DFT results

r²SCAN gives V₁₃Mo₃ in Amm2 a formation energy of -0.05 eV per atom.

r²SCAN predicts that YRhIn in P-62m has a formation energy of -0.83 eV per atom.